methylated amorphous SiO2 (a model of SiOCH), with 2.8 Si-CH3 and 1.4 OH per nm², reaction O-[C3H9Si]* + Ru(EtCp)(dmpd) → O-Ru(EtCp)* + [C3H9Si]dmpd (Ru(EtCp)(dmpd) = (2,4-dimethylpentadienyl)(ethylcyclopentadienyl)ruthenium) at a full inhibitor layer of (dimethylamino)trimethylsilane (bound by SiMe3(NMe2) + H* → SiC3H9* + C2H7N; 0.7 per nm²), 1.45 nm² cell, gas at 10 Pa by transition-state theory on rev-vdW-DF2//r2SCAN+rVV10 (remark: not checked against measurements; one patch of a glass that a learned potential made; the slab may have a lower form; with estimated vibrations) => base-10 logarithm of the unimolecular rate constant from the adsorbed state in s⁻¹ at 250 °C -17.2